Calculated properties

crystal	system	functional	remark	quadrupole coupling C_Q of ¹⁷O [MHz]	field-gradient asymmetry η
amorphous InGaZnO4 with a low mass density of 4.75 g cm⁻³	O atom (of a hydroxyl; neighbours Zn at 2.05 Å (which has 5 O), In at 2.21 Å (5 O), In at 2.37 Å (6 O); H at 0.981 Å; 0.98 Å from the defect) at interstitial H (charge +1; as a hydroxyl; nearest metals In at 2.6 Å, In at 2.6 Å, Zn at 2.8 Å, In at 2.8 Å and Zn at 3.0 Å)	LAK on r²SCAN geometries	such values missed their lab check; a learned potential made the glass	-6.68	0.53